Relaxed structures from a DFT study of these cases:
- tris(acetylacetonato)ruthenium adsorbed on bare Cu(111)
- the reaction Ru(acac)3 → Ru(acac)2* + acac* (Ru(acac)3 = tris(acetylacetonato)ruthenium) on bare Cu(111)
- the reaction Ru(acac)3 → C15H20O6Ru* + H* (by C-H scission; Ru(acac)3 = tris(acetylacetonato)ruthenium) on bare Cu(111)

They can include metastable forms and reference structures, such as a clean host or a free molecule. Learned potentials proposed many of the starting structures, and made any amorphous part.

A slab (C15Cu108H21O6Ru, net moment 1.1 μB), relaxed in r2SCAN+rVV10 with the first 54 atoms held:
151
Lattice="13.0813 0 0 -6.5407 11.3288 0 0 0 30" pbc="T T F"
Cu 2.907 0 6
Cu 7.267 0 6
Cu 11.628 0 6
Cu 0.727 1.259 6
Cu 5.087 1.259 6
Cu 9.448 1.259 6
Cu -1.454 2.518 6
Cu 2.907 2.518 6
Cu 7.267 2.518 6
Cu 0.727 3.776 6
Cu 5.087 3.776 6
Cu 9.448 3.776 6
Cu -1.454 5.035 6
Cu 2.907 5.035 6
Cu 7.267 5.035 6
Cu -3.634 6.294 6
Cu 0.727 6.294 6
Cu 5.087 6.294 6
Cu -1.454 7.552 6
Cu 2.907 7.552 6
Cu 7.267 7.552 6
Cu -3.634 8.811 6
Cu 0.727 8.811 6
Cu 5.087 8.811 6
Cu -5.814 10.07 6
Cu -1.454 10.07 6
Cu 2.907 10.07 6
Cu 1.454 0 8.056
Cu 5.814 0 8.056
Cu 10.174 0 8.056
Cu -0.727 1.259 8.056
Cu 3.634 1.259 8.056
Cu 7.994 1.259 8.056
Cu 1.454 2.518 8.056
Cu 5.814 2.518 8.056
Cu 10.174 2.518 8.056
Cu -0.727 3.776 8.056
Cu 3.634 3.776 8.056
Cu 7.994 3.776 8.056
Cu -2.907 5.035 8.056
Cu 1.454 5.035 8.056
Cu 5.814 5.035 8.056
Cu -0.727 6.294 8.056
Cu 3.634 6.294 8.056
Cu 7.994 6.294 8.056
Cu -2.907 7.552 8.056
Cu 1.454 7.552 8.056
Cu 5.814 7.552 8.056
Cu -5.087 8.811 8.056
Cu -0.727 8.811 8.056
Cu 3.634 8.811 8.056
Cu -2.907 10.07 8.056
Cu 1.454 10.07 8.056
Cu 5.814 10.07 8.056
Cu 2.179 1.259 10.096
Cu 6.54 1.255 10.105
Cu 10.9 1.256 10.1
Cu -0.001 2.517 10.096
Cu 4.36 2.516 10.101
Cu 8.718 2.514 10.103
Cu 2.179 3.777 10.098
Cu 6.54 3.772 10.103
Cu 10.901 3.773 10.097
Cu -0.001 5.032 10.095
Cu 4.36 5.033 10.101
Cu 8.72 5.033 10.098
Cu -2.182 6.291 10.094
Cu 2.181 6.292 10.098
Cu 6.539 6.294 10.097
Cu -0.001 7.55 10.095
Cu 4.362 7.551 10.098
Cu 8.719 7.551 10.094
Cu -2.178 8.816 10.107
Cu 2.182 8.81 10.096
Cu 6.539 8.809 10.098
Cu -4.362 10.068 10.096
Cu -0.005 10.07 10.11
Cu 4.36 10.069 10.101
Cu -2.178 11.325 10.111
Cu 2.178 11.325 10.102
Cu 6.539 11.328 10.098
Cu 0.721 1.258 12.132
Cu 5.086 1.26 12.141
Cu 9.449 1.251 12.137
Cu 2.904 2.519 12.131
Cu 7.263 2.512 12.146
Cu 11.628 2.514 12.134
Cu 0.725 3.773 12.138
Cu 5.084 3.775 12.143
Cu 9.449 3.774 12.125
Cu -1.453 5.033 12.133
Cu 2.905 5.032 12.139
Cu 7.262 5.036 12.126
Cu -3.634 6.295 12.132
Cu 0.727 6.284 12.126
Cu 5.086 6.291 12.139
Cu -1.458 7.544 12.124
Cu 2.91 7.547 12.131
Cu 7.266 7.55 12.138
Cu -3.64 8.805 12.129
Cu 0.732 8.805 12.121
Cu 5.086 8.807 12.139
Cu 2.908 10.065 12.14
Cu 7.261 10.065 12.131
Cu -3.642 11.327 12.123
Cu 0.729 11.327 12.147
Cu 5.086 11.325 12.14
Cu -1.453 10.067 12.183
H 9.709 3.488 14.504
H 2.819 0.938 14.716
H 8.152 4.279 14.794
H -0.326 7.661 14.759
H 1.328 8.327 14.778
H -4.005 10.508 14.804
H -2.109 9.162 14.948
C 2.973 0.036 15.317
C 9.037 3.875 15.287
C 0.381 8.27 15.322
C -1.489 9.957 15.345
C -0.135 9.648 15.598
C -2.108 11.185 15.597
O 7.652 2.058 15.834
H 9.571 4.667 15.81
O 5.005 0.89 16.093
O 0.72 10.454 16.078
C 8.652 2.751 16.199
H 2.449 0.195 16.264
H 0.593 7.783 16.279
Ru 6.731 0.776 17.092
C 9.449 2.512 17.335
H 10.3 3.165 17.472
O 6.206 2.413 18.093
O 8.345 0.612 18.246
C 9.306 1.463 18.234
O -0.718 10.837 18.338
H 4.593 4.304 18.974
C 5.477 2.378 19.141
H 10.794 0.255 19.15
C 10.337 1.236 19.299
H 11.113 1.998 19.29
C -1.373 11.227 19.361
H -2.597 9.492 19.53
C 5.158 3.729 19.71
C 4.979 1.227 19.762
H 6.086 4.273 19.894
C -1.97 10.113 20.172
H 9.85 1.217 20.275
H -1.168 9.474 20.549
H 4.584 3.664 20.633
H 4.385 1.38 20.652
H -2.559 10.48 21.009

A slab (C15Cu108H21O6Ru), relaxed in r2SCAN+rVV10 with the first 54 atoms held:
151
Lattice="13.0813 0 0 -6.5407 11.3288 0 0 0 30" pbc="T T F"
Cu 2.907 0 6
Cu 7.267 0 6
Cu 11.628 0 6
Cu 0.727 1.259 6
Cu 5.087 1.259 6
Cu 9.448 1.259 6
Cu -1.454 2.518 6
Cu 2.907 2.518 6
Cu 7.267 2.518 6
Cu 0.727 3.776 6
Cu 5.087 3.776 6
Cu 9.448 3.776 6
Cu -1.454 5.035 6
Cu 2.907 5.035 6
Cu 7.267 5.035 6
Cu -3.634 6.294 6
Cu 0.727 6.294 6
Cu 5.087 6.294 6
Cu -1.454 7.552 6
Cu 2.907 7.552 6
Cu 7.267 7.552 6
Cu -3.634 8.811 6
Cu 0.727 8.811 6
Cu 5.087 8.811 6
Cu -5.814 10.07 6
Cu -1.454 10.07 6
Cu 2.907 10.07 6
Cu 1.454 0 8.056
Cu 5.814 0 8.056
Cu 10.174 0 8.056
Cu -0.727 1.259 8.056
Cu 3.634 1.259 8.056
Cu 7.994 1.259 8.056
Cu 1.454 2.518 8.056
Cu 5.814 2.518 8.056
Cu 10.174 2.518 8.056
Cu -0.727 3.776 8.056
Cu 3.634 3.776 8.056
Cu 7.994 3.776 8.056
Cu -2.907 5.035 8.056
Cu 1.454 5.035 8.056
Cu 5.814 5.035 8.056
Cu -0.727 6.294 8.056
Cu 3.634 6.294 8.056
Cu 7.994 6.294 8.056
Cu -2.907 7.552 8.056
Cu 1.454 7.552 8.056
Cu 5.814 7.552 8.056
Cu -5.087 8.811 8.056
Cu -0.727 8.811 8.056
Cu 3.634 8.811 8.056
Cu -2.907 10.07 8.056
Cu 1.454 10.07 8.056
Cu 5.814 10.07 8.056
Cu 4.356 0.002 10.091
Cu 2.178 1.259 10.088
Cu 6.535 1.254 10.087
Cu 10.898 1.255 10.089
Cu 0.004 2.518 10.089
Cu 4.362 2.519 10.092
Cu 8.716 2.513 10.076
Cu -2.166 3.782 10.107
Cu 2.191 3.791 10.123
Cu 6.54 3.779 10.081
Cu 4.339 5.034 10.126
Cu 8.731 5.058 10.12
Cu 2.173 6.27 10.148
Cu 6.545 6.298 10.078
Cu -4.346 7.536 10.128
Cu 0.006 7.541 10.115
Cu 4.366 7.551 10.077
Cu -2.18 8.809 10.09
Cu 2.173 8.81 10.082
Cu 6.551 8.812 10.083
Cu -4.362 10.07 10.087
Cu -0.007 10.071 10.088
Cu 4.36 10.07 10.088
Cu 2.17 11.326 10.082
Cu 6.537 11.326 10.091
Cu -0.006 5.048 10.155
Cu -2.19 6.277 10.169
Cu 7.266 0.009 12.135
Cu 0.732 1.237 12.127
Cu 9.444 1.242 12.108
Cu 5.089 1.252 12.133
Cu 2.921 2.488 12.115
Cu 7.252 2.506 12.107
Cu 11.637 2.468 12.112
Cu 0.74 3.732 12.115
Cu 9.421 3.749 12.061
Cu 5.102 3.758 12.127
Cu 7.24 5.035 12.102
Cu 5.106 6.299 12.104
Cu -1.465 7.595 12.121
Cu 2.939 7.584 12.061
Cu 7.249 7.563 12.124
Cu -3.639 8.836 12.116
Cu 5.104 8.826 12.109
Cu 0.726 8.856 12.114
Cu -5.814 10.071 12.129
Cu -1.456 10.088 12.128
Cu 2.91 10.088 12.11
Cu -3.634 11.327 12.127
Cu 5.089 11.318 12.138
Cu -1.432 4.992 12.224
Cu 0.7 6.33 12.219
Cu 2.924 5.005 12.306
Cu 9.426 6.318 12.318
H 9.393 2.931 14.334
O -1.796 4.667 14.295
O 1.08 6.67 14.285
H 2.991 8.386 14.345
C 10.047 4.981 14.531
C 2.313 6.343 14.535
C 2.76 5.008 14.649
C -3.5 6.313 14.636
H 8.083 4.081 14.746
H 3.567 2.495 14.834
H 3.829 4.874 14.789
H 8.511 6.429 14.78
H 4.286 7.219 14.754
H -4.351 8.814 14.82
C 9.139 3.845 14.883
C 3.233 7.467 14.89
H 1.949 1.782 15.046
C 1.958 3.914 15.114
C -2.717 7.424 15.097
H -2.751 9.557 15.071
C 2.614 2.588 15.358
Ru -0.37 5.689 15.416
O -1.5 7.366 15.428
C -3.404 8.731 15.355
O 0.748 4.002 15.461
H 9.332 3.637 15.942
H 3.041 7.673 15.95
H 2.786 2.478 16.434
H -3.596 8.814 16.43
O -1.602 4.919 16.796
O 0.833 6.512 16.79
C 0.62 6.466 18.046
C -1.471 5.102 18.051
H 1.734 8.216 18.528
H 9.561 4.834 18.575
H 10.538 3.377 18.694
C -0.45 5.822 18.677
H 2.626 6.714 18.722
C -2.543 4.453 18.88
C 1.651 7.183 18.87
H -0.486 5.882 19.756
H -2.406 4.631 19.944
H 1.411 7.173 19.931

A slab (C15Cu108H21O6Ru), relaxed in r2SCAN+rVV10 with the first 54 atoms held:
151
Lattice="13.0813 0 0 -6.5407 11.3288 0 0 0 30" pbc="T T F"
Cu 2.907 0 6
Cu 7.267 0 6
Cu 11.628 0 6
Cu 0.727 1.259 6
Cu 5.087 1.259 6
Cu 9.448 1.259 6
Cu -1.454 2.518 6
Cu 2.907 2.518 6
Cu 7.267 2.518 6
Cu 0.727 3.776 6
Cu 5.087 3.776 6
Cu 9.448 3.776 6
Cu -1.454 5.035 6
Cu 2.907 5.035 6
Cu 7.267 5.035 6
Cu -3.634 6.294 6
Cu 0.727 6.294 6
Cu 5.087 6.294 6
Cu -1.454 7.552 6
Cu 2.907 7.552 6
Cu 7.267 7.552 6
Cu -3.634 8.811 6
Cu 0.727 8.811 6
Cu 5.087 8.811 6
Cu -5.814 10.07 6
Cu -1.454 10.07 6
Cu 2.907 10.07 6
Cu 1.454 0 8.056
Cu 5.814 0 8.056
Cu 10.174 0 8.056
Cu -0.727 1.259 8.056
Cu 3.634 1.259 8.056
Cu 7.994 1.259 8.056
Cu 1.454 2.518 8.056
Cu 5.814 2.518 8.056
Cu 10.174 2.518 8.056
Cu -0.727 3.776 8.056
Cu 3.634 3.776 8.056
Cu 7.994 3.776 8.056
Cu -2.907 5.035 8.056
Cu 1.454 5.035 8.056
Cu 5.814 5.035 8.056
Cu -0.727 6.294 8.056
Cu 3.634 6.294 8.056
Cu 7.994 6.294 8.056
Cu -2.907 7.552 8.056
Cu 1.454 7.552 8.056
Cu 5.814 7.552 8.056
Cu -5.087 8.811 8.056
Cu -0.727 8.811 8.056
Cu 3.634 8.811 8.056
Cu -2.907 10.07 8.056
Cu 1.454 10.07 8.056
Cu 5.814 10.07 8.056
Cu 0.005 0.003 10.087
Cu 8.703 0.016 10.149
Cu 6.548 1.241 10.124
Cu 2.184 1.26 10.091
Cu 10.888 1.256 10.115
Cu -0.002 2.517 10.09
Cu 4.362 2.517 10.088
Cu 2.182 3.776 10.087
Cu 6.539 3.77 10.089
Cu -0.021 5.028 10.128
Cu 4.36 5.037 10.091
Cu 8.718 5.017 10.107
Cu -2.166 6.271 10.121
Cu 2.176 6.283 10.083
Cu 6.539 6.295 10.088
Cu 0.001 7.545 10.079
Cu -4.361 7.556 10.075
Cu 4.36 7.55 10.087
Cu -2.177 8.808 10.08
Cu 2.175 8.805 10.077
Cu 6.544 8.819 10.081
Cu -4.361 10.075 10.085
Cu 0.01 10.087 10.127
Cu 4.363 10.074 10.081
Cu -2.18 11.325 10.091
Cu 8.736 2.514 10.157
Cu 10.891 3.79 10.169
Cu 0.743 1.246 12.126
Cu 5.054 1.257 12.115
Cu -1.411 2.5 12.12
Cu 2.905 2.514 12.127
Cu 7.222 2.525 12.117
Cu 0.751 3.765 12.115
Cu 5.066 3.778 12.126
Cu 2.907 5.03 12.129
Cu 7.22 5.048 12.112
Cu -3.645 6.326 12.06
Cu 0.745 6.301 12.123
Cu 5.076 6.293 12.135
Cu 2.91 7.526 12.108
Cu -1.439 7.572 12.102
Cu 7.255 7.559 12.106
Cu -3.636 8.826 12.105
Cu 0.721 8.79 12.105
Cu 5.101 8.795 12.108
Cu 2.919 10.022 12.061
Cu -5.805 10.062 12.132
Cu -1.477 10.062 12.126
Cu -3.641 11.326 12.132
Cu 5.125 11.303 12.113
Cu 9.493 1.259 12.22
Cu 9.4 3.777 12.226
Cu -1.42 5.036 12.316
Cu 0.691 11.327 12.305
O 9.589 0.768 14.291
O 9.318 4.263 14.29
H 8.792 6.78 14.327
H 3.554 9.577 14.327
C -2.862 5.17 14.526
C 2.141 11.199 14.537
C 7.303 0.158 14.65
C -1.479 4.891 14.635
H -2.632 7.317 14.74
H 4.727 0.717 14.844
H 1.104 4.347 14.817
H -0.833 5.752 14.778
H 1.894 9.054 14.75
H 0.108 10.631 14.789
C -3.375 6.53 14.877
C 2.645 9.834 14.883
H 4.92 2.477 15.032
C 6.761 1.403 15.114
H 0.926 2.59 15.053
C -0.925 3.65 15.098
C 0.551 3.571 15.349
C 5.285 1.501 15.358
Ru 9.464 2.517 15.417
O 11.483 2.637 15.433
O 7.445 2.407 15.455
H -3.653 6.471 15.936
H 2.931 9.889 15.94
H 5.103 1.424 16.435
H 0.728 3.683 16.424
O 9.546 1.066 16.795
O 9.412 3.973 16.793
C 9.571 1.275 18.052
C 9.458 3.769 18.05
H -2.797 5.648 18.626
H 8.526 5.596 18.629
H 3.985 10.777 18.593
C 9.534 2.523 18.681
H 2.229 10.729 18.677
C 9.643 0.024 18.881
C 9.423 5.024 18.876
H 9.564 2.526 19.761
H 9.686 0.237 19.947
H 9.434 4.815 19.944

A slab (C15Cu108H21O6Ru), relaxed in r2SCAN+rVV10 with the first 54 atoms held:
151
Lattice="13.0813 0 0 -6.5407 11.3288 0 0 0 30" pbc="T T F"
Cu 2.907 0 6
Cu 7.267 0 6
Cu 11.628 0 6
Cu 0.727 1.259 6
Cu 5.087 1.259 6
Cu 9.448 1.259 6
Cu -1.454 2.518 6
Cu 2.907 2.518 6
Cu 7.267 2.518 6
Cu 0.727 3.776 6
Cu 5.087 3.776 6
Cu 9.448 3.776 6
Cu -1.454 5.035 6
Cu 2.907 5.035 6
Cu 7.267 5.035 6
Cu -3.634 6.294 6
Cu 0.727 6.294 6
Cu 5.087 6.294 6
Cu -1.454 7.552 6
Cu 2.907 7.552 6
Cu 7.267 7.552 6
Cu -3.634 8.811 6
Cu 0.727 8.811 6
Cu 5.087 8.811 6
Cu -5.814 10.07 6
Cu -1.454 10.07 6
Cu 2.907 10.07 6
Cu 1.454 0 8.056
Cu 5.814 0 8.056
Cu 10.174 0 8.056
Cu -0.727 1.259 8.056
Cu 3.634 1.259 8.056
Cu 7.994 1.259 8.056
Cu 1.454 2.518 8.056
Cu 5.814 2.518 8.056
Cu 10.174 2.518 8.056
Cu -0.727 3.776 8.056
Cu 3.634 3.776 8.056
Cu 7.994 3.776 8.056
Cu -2.907 5.035 8.056
Cu 1.454 5.035 8.056
Cu 5.814 5.035 8.056
Cu -0.727 6.294 8.056
Cu 3.634 6.294 8.056
Cu 7.994 6.294 8.056
Cu -2.907 7.552 8.056
Cu 1.454 7.552 8.056
Cu 5.814 7.552 8.056
Cu -5.087 8.811 8.056
Cu -0.727 8.811 8.056
Cu 3.634 8.811 8.056
Cu -2.907 10.07 8.056
Cu 1.454 10.07 8.056
Cu 5.814 10.07 8.056
Cu 4.368 0.005 10.084
Cu 8.721 0 10.099
Cu 10.91 1.237 10.132
Cu 2.18 1.26 10.088
Cu 6.535 1.269 10.083
Cu -0.005 2.512 10.085
Cu 4.357 2.524 10.093
Cu 8.72 2.518 10.092
Cu 2.179 3.773 10.089
Cu 6.538 3.778 10.089
Cu 10.895 3.768 10.091
Cu -0.008 5.024 10.077
Cu 8.721 5.033 10.091
Cu 4.371 5.051 10.131
Cu -2.175 6.289 10.085
Cu 2.185 6.296 10.104
Cu 6.531 6.306 10.139
Cu 4.358 7.533 10.101
Cu 0.007 7.563 10.106
Cu 8.72 7.55 10.102
Cu -2.173 8.812 10.084
Cu 2.172 8.808 10.126
Cu 6.552 8.813 10.102
Cu -4.359 10.072 10.1
Cu 0.01 10.061 10.107
Cu 4.356 10.087 10.097
Cu 6.53 11.309 10.149
Cu 5.056 8.819 12.029
Cu 2.936 0.032 12.12
Cu 7.246 0.025 12.091
Cu 0.743 1.284 12.116
Cu 5.087 1.27 12.134
Cu 9.433 1.274 12.128
Cu 2.91 2.524 12.139
Cu 7.264 2.52 12.133
Cu 11.624 2.521 12.127
Cu 0.72 3.769 12.119
Cu 5.09 3.763 12.138
Cu 9.449 3.766 12.141
Cu -1.459 5.018 12.128
Cu 2.89 5.009 12.121
Cu 7.283 5.003 12.125
Cu -3.617 6.265 12.124
Cu 0.699 6.264 12.078
Cu -1.467 7.532 12.123
Cu 7.29 7.512 12.137
Cu -3.566 8.81 12.101
Cu -1.463 10.088 12.122
Cu 2.877 10.074 12.149
Cu 5.075 6.271 12.249
Cu 2.876 7.55 12.161
Cu 0.67 8.812 12.221
Cu -5.76 10.116 12.163
Cu 11.621 -0.001 12.27
O 7.417 8.801 13.762
O 5.252 7.126 14.186
Ru 3.896 8.846 14.303
O 5.147 10.533 14.332
H 0.605 0.903 14.571
O 2.619 7.291 14.553
O 2.552 10.269 14.727
H -0.898 1.778 14.786
H 1.044 5.368 14.774
H 7.38 0.757 14.874
H 5.746 4.634 14.946
C 1.392 7.478 14.85
C 0.731 8.726 14.867
C 1.323 10.005 14.941
H -0.43 6.336 15.039
C 7.707 8.502 14.974
H -0.325 8.689 15.105
H -3.331 9.044 15.063
H -0.568 11.023 15.122
C 6.001 6.716 15.154
C -0.242 1.038 15.258
C 0.634 6.252 15.265
C 5.564 11.075 15.417
C 0.485 11.175 15.361
H -4.435 10.344 15.467
C 7.093 7.437 15.642
C -4.259 9.274 15.603
C 5.631 5.392 15.732
H 4.573 5.403 16.005
H 0.123 1.429 16.207
H 0.75 6.125 16.347
O 4.066 8.61 16.321
H 0.585 11.31 16.443
H 6.25 5.116 16.584
H 7.539 7.109 16.572
H -4.135 9.048 16.66
C 5.397 10.553 16.705
C 4.705 9.4 17.087
H 5.853 11.121 17.505
C 4.696 8.996 18.535
H 5.238 8.052 18.64
H 3.67 8.813 18.856
H 5.155 9.744 19.177

A slab (C15Cu108H21O6Ru), relaxed in r2SCAN+rVV10 with the first 54 atoms held:
151
Lattice="13.0813 0 0 -6.5407 11.3288 0 0 0 30" pbc="T T F"
Cu 2.907 0 6
Cu 7.267 0 6
Cu 11.628 0 6
Cu 0.727 1.259 6
Cu 5.087 1.259 6
Cu 9.448 1.259 6
Cu -1.454 2.518 6
Cu 2.907 2.518 6
Cu 7.267 2.518 6
Cu 0.727 3.776 6
Cu 5.087 3.776 6
Cu 9.448 3.776 6
Cu -1.454 5.035 6
Cu 2.907 5.035 6
Cu 7.267 5.035 6
Cu -3.634 6.294 6
Cu 0.727 6.294 6
Cu 5.087 6.294 6
Cu -1.454 7.552 6
Cu 2.907 7.552 6
Cu 7.267 7.552 6
Cu -3.634 8.811 6
Cu 0.727 8.811 6
Cu 5.087 8.811 6
Cu -5.814 10.07 6
Cu -1.454 10.07 6
Cu 2.907 10.07 6
Cu 1.454 0 8.056
Cu 5.814 0 8.056
Cu 10.174 0 8.056
Cu -0.727 1.259 8.056
Cu 3.634 1.259 8.056
Cu 7.994 1.259 8.056
Cu 1.454 2.518 8.056
Cu 5.814 2.518 8.056
Cu 10.174 2.518 8.056
Cu -0.727 3.776 8.056
Cu 3.634 3.776 8.056
Cu 7.994 3.776 8.056
Cu -2.907 5.035 8.056
Cu 1.454 5.035 8.056
Cu 5.814 5.035 8.056
Cu -0.727 6.294 8.056
Cu 3.634 6.294 8.056
Cu 7.994 6.294 8.056
Cu -2.907 7.552 8.056
Cu 1.454 7.552 8.056
Cu 5.814 7.552 8.056
Cu -5.087 8.811 8.056
Cu -0.727 8.811 8.056
Cu 3.634 8.811 8.056
Cu -2.907 10.07 8.056
Cu 1.454 10.07 8.056
Cu 5.814 10.07 8.056
Cu 4.367 0.006 10.085
Cu 8.72 0 10.098
Cu 10.91 1.237 10.132
Cu 2.18 1.26 10.088
Cu 6.534 1.269 10.083
Cu -0.005 2.512 10.085
Cu 4.357 2.524 10.093
Cu 8.719 2.519 10.092
Cu 2.179 3.774 10.089
Cu 6.537 3.779 10.09
Cu 10.895 3.769 10.091
Cu -0.009 5.024 10.077
Cu 8.721 5.034 10.091
Cu 4.37 5.051 10.131
Cu -2.175 6.29 10.085
Cu 2.185 6.297 10.104
Cu 6.531 6.306 10.138
Cu 4.358 7.534 10.101
Cu 0.007 7.563 10.106
Cu 8.72 7.551 10.102
Cu -2.173 8.812 10.083
Cu 2.172 8.808 10.125
Cu 6.551 8.814 10.102
Cu -4.36 10.073 10.1
Cu 0.009 10.062 10.107
Cu 4.355 10.087 10.097
Cu 6.529 11.31 10.15
Cu 5.054 8.82 12.03
Cu 2.936 0.033 12.12
Cu 7.245 0.025 12.091
Cu 0.742 1.285 12.116
Cu 5.086 1.271 12.134
Cu 9.432 1.275 12.127
Cu 2.909 2.525 12.14
Cu 7.264 2.521 12.133
Cu 11.623 2.522 12.126
Cu 0.72 3.77 12.12
Cu 5.089 3.763 12.138
Cu 9.449 3.767 12.141
Cu -1.46 5.02 12.128
Cu 2.89 5.011 12.121
Cu 7.282 5.005 12.124
Cu -3.617 6.267 12.125
Cu 0.698 6.265 12.079
Cu -1.467 7.533 12.124
Cu 7.29 7.514 12.137
Cu -3.567 8.81 12.1
Cu -1.463 10.088 12.123
Cu 2.874 10.075 12.149
Cu 5.074 6.271 12.247
Cu 2.875 7.551 12.163
Cu 0.67 8.812 12.217
Cu -5.76 10.117 12.164
Cu 11.62 -0.001 12.272
O 7.405 8.81 13.762
O 5.254 7.127 14.18
Ru 3.895 8.85 14.303
O 5.138 10.547 14.327
H 0.574 0.951 14.574
O 2.624 7.292 14.557
O 2.55 10.269 14.732
H 7.345 0.742 14.82
H -0.949 1.797 14.769
H 1.05 5.365 14.764
H 5.763 4.632 14.935
C 1.396 7.475 14.857
C 0.733 8.722 14.88
C 1.32 10.002 14.946
H -0.423 6.33 15.043
C 7.698 8.511 14.974
C 6.003 6.716 15.148
H -0.323 8.682 15.118
H -3.348 9.079 15.056
H -0.579 11.001 15.158
C -0.282 1.073 15.252
C 0.641 6.245 15.265
C 5.547 11.097 15.412
C 0.48 11.175 15.353
H -4.466 10.36 15.482
C 7.092 7.439 15.638
C -4.275 9.291 15.604
C 5.637 5.388 15.721
H 4.577 5.392 15.986
H 0.064 1.477 16.202
H 0.761 6.108 16.345
O 4.08 8.614 16.319
H 7.159 0.025 16.424
H 6.252 5.115 16.577
H 7.539 7.11 16.568
H -4.142 9.056 16.659
C 5.394 10.57 16.699
C 4.723 9.404 17.081
H 5.846 11.142 17.497
C 4.749 8.983 18.524
H 5.344 8.07 18.609
H 3.738 8.74 18.854
H 5.176 9.746 19.171

A slab (C15Cu108H21O6Ru), relaxed in r2SCAN+rVV10 with the first 54 atoms held:
151
Lattice="13.0813 0 0 -6.5407 11.3288 0 0 0 30" pbc="T T F"
Cu 2.907 0 6
Cu 7.267 0 6
Cu 11.628 0 6
Cu 0.727 1.259 6
Cu 5.087 1.259 6
Cu 9.448 1.259 6
Cu -1.454 2.518 6
Cu 2.907 2.518 6
Cu 7.267 2.518 6
Cu 0.727 3.776 6
Cu 5.087 3.776 6
Cu 9.448 3.776 6
Cu -1.454 5.035 6
Cu 2.907 5.035 6
Cu 7.267 5.035 6
Cu -3.634 6.294 6
Cu 0.727 6.294 6
Cu 5.087 6.294 6
Cu -1.454 7.552 6
Cu 2.907 7.552 6
Cu 7.267 7.552 6
Cu -3.634 8.811 6
Cu 0.727 8.811 6
Cu 5.087 8.811 6
Cu -5.814 10.07 6
Cu -1.454 10.07 6
Cu 2.907 10.07 6
Cu 1.454 0 8.056
Cu 5.814 0 8.056
Cu 10.174 0 8.056
Cu -0.727 1.259 8.056
Cu 3.634 1.259 8.056
Cu 7.994 1.259 8.056
Cu 1.454 2.518 8.056
Cu 5.814 2.518 8.056
Cu 10.174 2.518 8.056
Cu -0.727 3.776 8.056
Cu 3.634 3.776 8.056
Cu 7.994 3.776 8.056
Cu -2.907 5.035 8.056
Cu 1.454 5.035 8.056
Cu 5.814 5.035 8.056
Cu -0.727 6.294 8.056
Cu 3.634 6.294 8.056
Cu 7.994 6.294 8.056
Cu -2.907 7.552 8.056
Cu 1.454 7.552 8.056
Cu 5.814 7.552 8.056
Cu -5.087 8.811 8.056
Cu -0.727 8.811 8.056
Cu 3.634 8.811 8.056
Cu -2.907 10.07 8.056
Cu 1.454 10.07 8.056
Cu 5.814 10.07 8.056
Cu 6.541 1.253 10.076
Cu 10.912 1.269 10.114
Cu 0 2.517 10.111
Cu 4.345 2.519 10.11
Cu 8.728 2.513 10.077
Cu 2.185 3.769 10.107
Cu 6.543 3.774 10.081
Cu -0.017 5.036 10.124
Cu 4.359 5.04 10.088
Cu 8.721 5.039 10.083
Cu -2.173 6.274 10.127
Cu 2.177 6.294 10.087
Cu 6.537 6.293 10.091
Cu -0.005 7.554 10.091
Cu 4.358 7.55 10.093
Cu 8.716 7.555 10.084
Cu -2.187 8.806 10.085
Cu 2.177 8.808 10.093
Cu 6.538 8.806 10.089
Cu -4.354 10.085 10.128
Cu -0.005 10.069 10.086
Cu 4.356 10.065 10.09
Cu -2.206 11.321 10.123
Cu 2.181 11.319 10.082
Cu 6.54 11.326 10.092
Cu 2.196 1.252 10.157
Cu -2.155 3.78 10.158
Cu 0.7 1.225 12.108
Cu 5.107 1.249 12.076
Cu 9.422 1.235 12.098
Cu 7.261 2.514 12.098
Cu 0.739 3.791 12.105
Cu 5.104 3.803 12.099
Cu 9.411 3.781 12.08
Cu 7.257 5.041 12.126
Cu 2.919 5.074 12.122
Cu 0.739 6.314 12.11
Cu 5.089 6.302 12.138
Cu 9.424 6.298 12.117
Cu 7.259 7.545 12.127
Cu -1.454 7.573 12.122
Cu 2.908 7.562 12.133
Cu -3.632 8.779 12.121
Cu 0.729 8.816 12.129
Cu 5.077 8.796 12.132
Cu 7.246 10.046 12.114
Cu -1.441 10.051 12.117
Cu 2.898 10.061 12.135
Cu 0.727 11.317 12.121
Cu 5.068 11.284 12.125
Cu 11.629 2.467 12.197
Cu 2.9 2.562 12.191
Cu -1.451 5.075 12.311
Cu -3.644 11.28 12.317
O 2.572 2.399 14.26
O -1.079 2.647 14.278
C 3.3 1.36 14.531
H 5.104 2.536 14.46
H 9.477 2.478 14.466
C -1.818 3.678 14.542
C 2.786 0.043 14.626
C -1.324 5.004 14.63
H 5.388 0.78 14.677
H 9.166 4.231 14.668
H -2.077 5.77 14.787
H -3.014 10.593 14.786
C 4.726 1.616 14.912
C 9.839 3.405 14.915
H -0.46 7.482 14.899
H -4.666 8.915 14.901
H 1.27 7.078 14.986
H 6.695 9.357 14.967
C -0.011 5.371 15.079
C -5.07 11.033 15.088
Ru 0.752 2.548 15.334
O 0.574 0.533 15.404
O 0.912 4.565 15.376
C 0.275 6.818 15.355
C -5.392 9.592 15.352
H 4.721 1.761 15.999
H 9.835 3.268 16.003
H 0.278 6.969 16.439
H -5.415 9.432 16.435
O 2.204 2.437 16.71
O -0.683 2.723 16.723
C 2.016 2.553 17.965
C -0.463 2.809 17.976
H 4.009 3.165 18.404
H -2.222 3.898 18.491
H 10.699 2.153 18.628
C 0.785 2.743 18.6
H 3.698 1.456 18.681
C 3.271 2.457 18.785
C -1.704 2.989 18.804
H 0.799 2.83 19.677
H 3.09 2.654 19.839
H -1.482 3.055 19.867
